DFT results

DFT (PBEsol) run on Mg3Sc2O6 (R3m) finished: C13 = 79.86 GPa, C33 = 210.7 GPa, C44 = 55.76 GPa, polycrystalline Poisson's ratio ν (Hill average) = 0.321, polycrystalline P-wave velocity = 8.162 km/s, transverse acoustic velocity vT in polycrystalline form = 4.190 km/s
DFT (PBEsol) run on TaCo5Zn4 (P4/mmm), on the lattice of TaPd5Zn4 finished: C13 = 49.74 GPa, C33 = 49.21 GPa, C44 = 51.93 GPa, largest atomic spin magnetic moment = 1.364 μ_B, polycrystalline Poisson's ratio ν (Hill average) = 0.310, polycrystalline P-wave velocity = 3.121 km/s